DFT results

| compound | case | theory | remark | Ga 1s binding energy shift without final-state effects, relative to the Ga average in the defect-free film [eV] | change in the atom's initial-state Ga 1s binding energy on introducing the defect [eV] |
|---|---|---|---|---|---|
| amorphous-phase InGaZnO4 | Ga atom (bonded to 5 O; 3.82 Å from the defect) at an O vacancy (charge +2; the missing O was bonded to 2 In, 1 Ga and 1 Zn; nearest metals Ga at 2.2 Å, Zn at 2.4 Å, In at 2.4 Å, In at 3.0 Å and Zn at 3.4 Å) | r2SCAN meta-GGA | not checked against measurements; a learned potential made the glass; without the cell's charged background, about 0.2 eV higher per unit of positive charge; with the core hole its sign may differ | 0.14 | 0.07 |